Computed values

When ZrGe5N8 (I-4) is calculated with HSE06 (remark: doubtful: the cell and its end members may not have kept one structure), the energy of mixing from Zr3N4 and Ge3N4 in the I-43d structure is 94.64 meV/atom.